DFT results

## an O vacancy near the interface of amorphous Al2O3 on bixbyite In2O3(001), 0.0 Å into the amorphous Al2O3 from interface 2
HISS results
remark: one site in one model; a metastable level in HSE06; the defect moves or rebonds away from this site; a nearby site is lower; a lower state of another sort isn't counted; the same calculation in HSE06 missed its lab check
E(+1/0) − EV in bixbyite In2O3: 2.90 eV